compound	space group	functional	result
LiY3SiSe6S	P21	r²SCAN+rVV10	e33,max 1.51 C/m2; maximum longitudinal piezoelectric strain coefficient 47.1 pC/N; maximum longitudinal piezoelectric voltage coefficient 207.6 mV m/N; max. piezoelectric shear coefficient d_shear 52.1 pC/N; hydrostatic piezoelectric coefficient dh 9.4 pC/N; max. k_t² 17.9 %
K6HgTe4	P63mc	r²SCAN+rVV10	e33,max 0.56 C/m2; max. k_t² 27.0 %; maximum thickness-shear mode (TSM) coupling k² 36.5 %; maximum effective transverse piezoelectric coefficient e31,f 0.85 C/m2
Na2H(OH)	Cm	GGA-PBEsol	e33,max 1.08 C/m2; max. k_t² 30.1 %; maximum thickness-shear mode (TSM) coupling k² 51.7 %; maximum effective transverse piezoelectric coefficient e31,f 1.65 C/m2; max. harvester FoM e31,f²/ε 14.9 GPa
CeZr2O6	Pca21	GGA-PBEsol	e33,max 0.74 C/m2; maximum longitudinal piezoelectric strain coefficient 1.4 pC/N; maximum longitudinal piezoelectric voltage coefficient 4.6 mV m/N; max. piezoelectric shear coefficient d_shear 4.8 pC/N; hydrostatic piezoelectric coefficient dh 3.6 pC/N; max. k_t² 0.5 %
Na3Sm2(BO3)3	Cm	r²SCAN	e33,max 1.55 C/m2; maximum longitudinal piezoelectric strain coefficient 24.4 pC/N; maximum longitudinal piezoelectric voltage coefficient 98.2 mV m/N; max. piezoelectric shear coefficient d_shear 61.9 pC/N; hydrostatic piezoelectric coefficient dh 2.1 pC/N; max. k_t² 7.3 %
CaGeN2	I-42d	GGA-PBEsol	e33,max 1.76 C/m2; hydrostatic piezoelectric coefficient dh 0.0 pC/N; max. k_t² 10.1 %; maximum thickness-shear mode (TSM) coupling k² 44.2 %; maximum effective transverse piezoelectric coefficient e31,f 4.45 C/m2; max. harvester FoM e31,f²/ε 100.1 GPa
Ba2BiVO6	Cmc21	GGA-PBEsol	e33,max 0.38 C/m2; maximum longitudinal piezoelectric strain coefficient 3.9 pC/N; maximum longitudinal piezoelectric voltage coefficient 31.6 mV m/N; max. piezoelectric shear coefficient d_shear 14.5 pC/N; hydrostatic piezoelectric coefficient dh 6.7 pC/N; max. k_t² 0.9 %
(H3O)MgF3	R3	GGA-PBEsol	e33,max 0.23 C/m2; maximum longitudinal piezoelectric strain coefficient 2.5 pC/N; maximum longitudinal piezoelectric voltage coefficient 32.9 mV m/N; max. piezoelectric shear coefficient d_shear 6.6 pC/N; hydrostatic piezoelectric coefficient dh 1.7 pC/N; max. k_t² 0.7 %
beta-sodium thioantimonate	-	GGA-PBEsol	e33,max 0.97 C/m2; hydrostatic piezoelectric coefficient dh 0.0 pC/N; max. k_t² 22.1 %
potassium metagermanate	Cmc21	GGA-PBEsol	e33,max 0.27 C/m2; maximum longitudinal piezoelectric strain coefficient 5.2 pC/N; maximum longitudinal piezoelectric voltage coefficient 82.2 mV m/N; max. piezoelectric shear coefficient d_shear 7.5 pC/N; hydrostatic piezoelectric coefficient dh 0.7 pC/N; max. k_t² 1.4 %
Ac2TiGe2O9	I222	r²SCAN	e33,max 0.87 C/m2; maximum longitudinal piezoelectric strain coefficient 7.2 pC/N; maximum longitudinal piezoelectric voltage coefficient 36.2 mV m/N; max. piezoelectric shear coefficient d_shear 14.8 pC/N; hydrostatic piezoelectric coefficient dh 0.0 pC/N; max. k_t² 2.1 %
La3MgTa5O18	P321	GGA-PBEsol	e33,max 0.19 C/m2; hydrostatic piezoelectric coefficient dh 0.0 pC/N; max. k_t² 0.1 %; maximum thickness-shear mode (TSM) coupling k² 0.6 %; maximum effective transverse piezoelectric coefficient e31,f 0.57 C/m2; max. harvester FoM e31,f²/ε 1.5 GPa
FrV3O6(TeO3)2	P63	r²SCAN	e33,max 0.38 C/m2; maximum longitudinal piezoelectric strain coefficient 3.4 pC/N; maximum longitudinal piezoelectric voltage coefficient 30.9 mV m/N; max. piezoelectric shear coefficient d_shear 3.8 pC/N; hydrostatic piezoelectric coefficient dh 9.6 pC/N; max. k_t² 2.1 %
MgAlSiN3	P21	GGA-PBEsol	e33,max 1.86 C/m2; maximum longitudinal piezoelectric strain coefficient 8.5 pC/N; maximum longitudinal piezoelectric voltage coefficient 73.9 mV m/N; max. piezoelectric shear coefficient d_shear 10.0 pC/N; hydrostatic piezoelectric coefficient dh 1.7 pC/N; max. k_t² 10.7 %
RbTaOCl4	P4	GGA-PBEsol	e33,max 2.46 C/m2; maximum longitudinal piezoelectric strain coefficient 33.4 pC/N; maximum longitudinal piezoelectric voltage coefficient 190.5 mV m/N; max. piezoelectric shear coefficient d_shear 31.7 pC/N; hydrostatic piezoelectric coefficient dh 17.7 pC/N; max. k_t² 45.7 %